DFT results

Q: What does PBE0-D3(BJ) give for gaseous ReCp(CO)3?
A: The shortest Re-C bond length (center to ligand) is 1.908 Å, the longest Re-C bond length, centre to ligand is 2.308 Å, the q(Re) of the central atom, IAO is 0.57 e and the central-atom Re charge from Bader charge analysis is 1.22 e.

Task: estimate the r2SCAN result for B_Si in diamond cubic silicon (remark: may be far off, from a poor partition).
Answer: net atomic charge of B from Bader analysis, defect charge state -1 -1.29 e

Q: What does LAK on r2SCAN geometries give for an In atom (bonded to 5 O at 2.07 to 2.20 Å) in In-Ga-Zn oxide (amorphous, 5:1:6 metal atomic ratio) (defect-free, quenched sample 2) (remark: such values missed their lab check, which had only other elements; a learned potential made the glass)?
A: The C_Q(¹¹⁵In) is 207 MHz.

Task: estimate the ωB97M-V//PBE0-D3(BJ) result for the gas-phase reaction CH3CHCH2 → CH2CH + CH3 (remark: not checked against measurements).
Answer: 298 K enthalpy of reaction 426.4 kJ/mol

Task: estimate the r2SCAN+rVV10 result for wurtzite ZnO with Be on 25% of the cation sites ((0001) film at -1% biaxial strain, one quasi-random Zn36Be12O48 cell) (remark: this method missed its lab check).
Answer: ε∞ (E ⊥ c) 3.86 and out-of-plane optical dielectric constant (parallel to c) 3.97

Q: What does r2SCAN+rVV10//rev-vdW-DF2 give for the reaction Al(C2H5)(Cp)* → Al(C2H5)* + (Cp)* on Al-terminated Al3Ti(110) (remark: the same calculation in rev-vdW-DF2 missed its lab check; the saddle has no imaginary mode on a rigid slab)?
A: The barrier height from the adsorbed reactant to the transition state is 0.20 eV.

Q: What does r2SCAN+rVV10 give for W_i within the layer of freestanding monolayer WSe2 (2H phase) under a biaxial tensile strain of 4%?
A: The most stable charge state for EF at midgap is 0.00 e.

Q: What does r2SCAN give for a substrate-free layer, 0.67 nm thick, parallel to the (010) plane of orthorhombic nickel monosilicide (Pnma) (4 atomic layers, with 3.5 O atoms/nm² adsorbed in an ordered layer on the top face, 300 K, current along [100]) (remark: not checked against measurements)?
A: The conductance per unit width in the ballistic limit (Fermi energy shifted by -0.2 eV) is 3.17 G₀/nm, the conductance per unit width in the ballistic limit (Fermi energy shifted by -0.1 eV) is 3.50 G₀/nm, the conductance per unit width in the ballistic limit (Fermi energy shifted by +0.1 eV) is 3.30 G₀/nm and the conductance per unit width in the ballistic limit (Fermi energy shifted by +0.2 eV) is 4.35 G₀/nm.

Q: What does r2SCAN+rVV10 give for acetylacetone (enol) adsorbed on amorphous SiO2 with 2.1 OSiMe3 and 2.1 OH per nm² (coverage 0.69 per nm², reacted: C6H11O2 (with CH3 from the surface, on Si)) (remark: not checked against measurements; one small patch, and a learned potential made the glass; the surface is metastable, as it has a lower form; other products may be lower)?
A: The adsorption energy of the reacted state relative to the gas-phase molecule (negative if exothermic) is -1.07 eV.

Q: What does optB88-vdW//rev-vdW-DF2 give for cyclo[CCHCHCHCH] adsorbed on Ru(10-11) (remark: the same calculation in rev-vdW-DF2 missed its lab check)?
A: The formation energy relative to CH4(g) and H2(g) is 4.13 eV.

Task: estimate the r2SCAN+rVV10//rev-vdW-DF2 result for the reaction Ir(cod)* + O* → Ir* + cyclo[CH(O)CH2CH2CHCHCH2CH2CH]* on Ir(111) (cod: 1,5-cyclooctadiene) (remark: the same calculation in rev-vdW-DF2 missed its lab check; only an estimate, as no saddle converged).
Answer: barrier height from the separately adsorbed reactants 3.15 eV

Task: estimate the RPBE-D3//r2SCAN+rVV10 result for CHF3 adsorbed on fluorinated monoclinic HfO2(001) with 7.6 bridging F per nm² (coverage 0.95 per nm², intact) (remark: not checked against measurements; one of several forms of this termination; the surface is metastable, as it has a lower form).
Answer: adsorption energy, negative when adsorption is favourable -0.33 eV